First-principles data

crystal & space group & case & theory & remark & result \\
\hline
molybdenum & #229 & phosphorus interstitial, most stable site, P next to 6 Mo, P taken from P2 gas & RPBE on rescaled r²SCAN geometries & not checked against measurements & solution energy (without zero-point energy) 3.00 eV; solution energy (with zero-point energy from r2SCAN) 3.06 eV \\
gas-phase reaction La(OEt)3 → La(OH)(OEt)2 + C2H4 & - & - & CCSD(T)//PBE0-D3(BJ) & not checked against measurements & reaction enthalpy at 298 K 54.0 kJ/mol \\
zinc-blende boron monophosphide & - & germanium on the boron site, charge +1, no free-carrier scattering, 1e20 defects/cm³ & HSE06 (partly with r²SCAN force constants) + T-matrix and Boltzmann transport & the same calculation in r2SCAN missed its lab check on dopants that give free carriers; from a small supercell, whose images affect the defect strongly & reduction of the lattice thermal conductivity at 300 K 66 %; added thermal resistivity at 300 K 3.6 m K/kW \\
α-quartz silicon(IV) oxide & - & fluorine-arsenic pair (F$_\text{O}$–As$_\text{Si}$), charge -2 & r2SCAN meta-GGA & such values missed their lab check & initial-state O 1s binding-energy shift from the perfect crystal (one atom 3.8 Å from the defect's centre, the 2nd highest in value of 3 sorts there) -1.94 eV; initial-state O 1s binding-energy shift from the perfect crystal (one atom 3.8 Å from the defect's centre, the highest in value of 3 sorts there) -1.18 eV; initial-state O 1s binding-energy shift from the perfect crystal (one atom 4.0 Å from the defect's centre) -2.23 eV; initial-state O 1s binding-energy shift from the perfect crystal (one atom 4.5 Å from the defect's centre) -2.38 eV; initial-state O 1s binding-energy shift from the perfect crystal (one atom 4.6 Å from the defect's centre) -1.91 eV; initial-state O 1s binding-energy shift from the perfect crystal (one atom 5.7 Å from the defect's centre) -2.30 eV \\
amorphous ternary oxide containing indium and gallium in a mole ratio of 3 to 1 & - & Ga atom (bonded to 4 O; 3.74 Å from the defect) at an O vacancy holding one H (charge -1; as H on metal; the missing O was bonded to 3 In and 1 Ga; nearest metals Ga at 1.3 Å, In at 1.7 Å, In at 2.6 Å, In at 2.6 Å and In at 3.7 Å) & LAK on r²SCAN geometries & such values missed their lab check; a learned potential made the glass; metals trap two of the electrons, and in HSE06 such forms are almost never as stable as charge +1 & quadrupole coupling C_Q of ⁷¹Ga 21.5 MHz \\
single Rh-for-Mo substitution 5.0 Å under the terminating Si plane of tetragonal MoSi$_{2}$(112) & - & - & RPBE on rescaled rev-vdW-DF2 geometries & the same calculation in rev-vdW-DF2 missed its lab check on pure metals & substitution energy (Rh taken from solid Rh, Mo returned to solid Mo) 0.45 eV \\
Hf$_{0.5}$Zr$_{0.5}$O$_{2}$:Y (12.5 cat%) in the monoclinic P21/c phase with compensating V_O on 3.12% of sites & - & clamped to the polar phase's (001) plane at -2% biaxial strain, in its own lowest orientation, one quasi-random Hf14Zr14Y4O62 cell & r²SCAN+rVV10 & - & mean Born effective charge of Y 3.96 e; mean Born effective charge of Hf 5.12 e; mean Born effective charge of Zr 5.18 e; mean Born effective charge of O -2.58 e \\
the gas-phase dissociative ionization e⁻ + Cu(OEt) → Cu⁺ + OEt + 2 e⁻ & - & - & PBE0-D3(BJ)//ωB97X-D3(BJ) & not checked against measurements; a structure keeps a stray imaginary mode & thermochemical threshold energy at 0 K 10.25 eV \\
ZrO$_{2}$($\bar{1}$11) (monoclinic, hydroxylated, bridging OH at 4.5 nm⁻²) & - & Cl atom (bonded to Zr of the surface; accepting an H bond from O) of reacted Si(nPr)Cl3 (split into C3H7Cl2Si (on O and Zr) and Cl (on Zr)), coverage 0.75 per nm² & PBEsol ΔSCF on r²SCAN+rVV10 geometries & not checked against measurements; other products may be lower & core-level Cl 2p3/2 binding-energy shift (relative to Cl bonded to Si in gaseous Si(nPr)Cl3) -3.69 eV \\
NiSi & Pnma & V on Ni's site & PBEsol + defect scattering theory & not checked against measurements & residual resistivity in the dilute limit (averaged over directions) 29.9 μΩ cm per at.% \\
HO$_{2}$⁻-induced Si–O scission in Si(OH)$_{2}$F-OSi(OH)$_{3}$ (a cluster mimicking SiO$_{2}$) in aqueous medium via a pathway that preserves the reagent's O–O bond & - & 3 further explicit waters, etchant at 1 mol/L, associative path & ωB97M-V/C-PCM//B3LYP-D4 & this method missed its lab check & Gibbs energy barrier at 25 °C (largest rise from the reactants or any minimum reached first) 53.1 kJ/mol; log10 of the Eyring rate per bond in s⁻¹ (25 °C, 1 mol/L of etchant) 3.5 \\
amorphous In-Ga-Zn-O (In:Ga:Zn = 3:1:1) & - & O atom (neighbours Zn at 1.99 Å (which has 4 O), In at 2.07 Å (5 O), In at 2.09 Å (5 O)), defect-free, quenched sample 2, 1 eV broadening, energy scale calibrated to ZnO's measured peak & r²SCAN with a full core hole & such values missed their lab check; a learned potential made the glass & onset of the O K-edge absorption (where the cross-section reaches 0.25 Mb) 530.90 eV; centroid of the O K-edge absorption (over 528 to 548 eV) 538.51 eV; peak energy of the O K-edge absorption (1st of 3 peaks) 533.3 eV; peak energy of the O K-edge absorption (2nd of 3 peaks) 539.0 eV; peak energy of the O K-edge absorption (3rd of 3 peaks) 543.5 eV \\
sublimation Ir2(cod)2(OEt)2(s) → Ir2(cod)2(OEt)2(g) & - & molecular crystal, space group P2/c, 2 formula units per primitive cell & rev-vdW-DF2 & this method missed its lab check on differences between like compounds; this functional's sublimation energies depend on the pseudopotentials & static sublimation energy (no vibrations) 150.7 kJ/mol; sublimation enthalpy at 298 K (estimated as the static energy minus 2RT) 145.8 kJ/mol; energy to separate the crystal into unrelaxed molecules 154.3 kJ/mol; energy change of a free molecule on relaxing from its shape in the crystal -3.5 kJ/mol \\
amorphous-phase Ru$_{54}$Ta$_{36}$N$_{10}$ & - & melt-quenched & DFT (PBEsol) & a learned potential made the glass & density 13.9 g/cm³ \\
gas-phase SiF$_{3}$(OH) fragmenting into SiF$_{2}$(OH) and atomic fluorine & - & - & r²SCAN-D4//ωB97X-D3(BJ) & not checked against measurements & bond dissociation energy at 0 K 6.85 eV \\
gaseous Al(vinyl)2 & - & name: divinylaluminium & ωB97M-V//ωB97X-D3(BJ) & - & Al 3p share of the orbital emptied by vertical ionization 43 %; Al 3s share of the orbital emptied by vertical ionization 29 %; C 2p share of the orbital emptied by vertical ionization 12 %; H 1s share of the orbital emptied by vertical ionization 5 %; C 2s share of the orbital emptied by vertical ionization 5 %; share of the orbital emptied by vertical ionization that lies outside the free atoms' occupied shells 7 % \\
gas-phase dissociation ZrCpH2⁻ → ZrCpH⁻ + H & - & - & ωB97M-V//ωB97X-D3(BJ) & not checked against measurements; a ground state's spin is unsure & dissociation energy at 0 K 3.24 eV \\
gas-phase dissociation In(MeCp)Me⁺ → In(MeCp) + CH3⁺ & - & - & ωB97M-V//ωB97X-D3(BJ) & not checked against measurements & dissociation energy at 0 K 4.31 eV \\
charge-compensated Cr-doped tetragonal ZrO$_{2}$ (P42/nmc) with Cr on 18.8% of cation sites and vacancies on 4.69% of O sites & - & stress-free, one quasi-random Zr26Cr6O61 cell & DFT-LDA & the same calculation in r2SCAN+rVV10 missed its lab check; the tetragonal cell is distorted, and is tetragonal only on average; the gap is narrow, which makes responses unsure & mean static permittivity (at fixed strain) 30.3; lowest principal static permittivity (at fixed strain) 24.0; middle principal static permittivity (at fixed strain) 25.1; highest principal static permittivity (at fixed strain) 41.8 \\
shorted MIM structure with silicon-terminated CoSi$_{2}$(001) plates and a (100)-oriented P42/nmc Hf$_{0.5}$Zr$_{0.5}$O$_{2}$ dielectric & - & 8 cation planes thick, ordered alloy, clamped to the polar phase's lattice, pseudocubic indices, fourfold axis in the plane along the polar phase's long axis, fluorite-type CoSi2 strained to fit the film, abrupt single-domain model, at the narrower of its two interfaces & r²SCAN+rVV10 & not checked against measurements; the electrode is strained by up to 5.1%; the film didn't stay uniform, so its phase and any polarization are only the starting ones; the film reconstructed here & areal density of contacts from the film's Hf to the electrode's Si 15.1 per nm²; shortest length of contacts from the film's Hf to the electrode's Si 2.96 Å; mean length of contacts from the film's Hf to the electrode's Si 3.10 Å \\
Ta atom inserted into amorphous WN & - & relaxed from the largest voids, mean over sites & RPBE on r²SCAN geometries & the same calculation in r2SCAN missed its lab check; a learned potential made the glass; other atoms move most in some hops; single hops understate the barrier to diffusion & barrier of the easiest single hop 1.38 eV; solution energy at the easiest hop's saddle (against bulk Ta) 0.56 eV \\
a 4-layer stack of BN in Ab Ba Ac Ca stacking & - & sites lettered from the bottom, anions in capitals & optB86b-vdW & not checked against measurements & lattice constant (fixed at the lone layer's) 2.510 Å; interlayer binding energy (per interface) 25.22 meV/Å²; electrostatic potential step (vacuum above minus below) 147.6 mV; out-of-plane 2D polarization (positive upward) 1.307 pC/m \\
amorphous In-Ga-Zn oxide (In:Ga:Zn = 1:3:2) & - & O atom (bonded to 2 Ga and 1 Zn; 3.52 Å from the defect) at an O vacancy holding one H (charge +1; as H on metal; the missing O was bonded to 1 In, 1 Ga and 1 Zn; nearest metals Zn at 1.8 Å, In at 2.2 Å, Ga at 2.7 Å, Zn at 3.3 Å and Zn at 3.7 Å) & r2SCAN meta-GGA & such values missed their lab check; a learned potential made the glass & quadrupole coupling C_Q of ¹⁷O 5.05 MHz; field-gradient asymmetry η 0.47 \\
otherwise hydrogen-terminated Ge(001) 2x1 surface & - & reaction SbH3(g) → SbH2* + H* (dissociative adsorption) at the two atoms of one dimer (bare Ge and bare Ge), 2.56 nm² cell & r²SCAN+rVV10 & not checked against measurements & adsorption energy before reaction (negative if bound) -0.74 eV; reaction energy (from the separated reactants to the product) -2.12 eV \\